Crystal  Case  Theory  Remark  ΔG_rxn at 25 °C [kJ mol⁻¹]
H2O2 + Ga(OH)2(OGa(OH)2(H2O))(H2O) = Ga(OH)2(OOH)(H2O) + Ga(OH)3(H2O) (aqueous, left to right)  undissociated species, c = 1 mol/L, pure H2O as implicit solvent only  ωB97M-V/C-PCM//B3LYP-D4  checked against only a few measurements  57.2
aq. reaction producing H2O + GeCl(GeH3)3 from HCl + Ge(OH)(GeH3)3  undissociated species, c = 1 mol/L, pure H2O as implicit solvent only  DLPNO-CCSD(T)/CBS//B3LYP-D4 plus ωB97M-V/SMD solvation  checked against only a few measurements  -62.7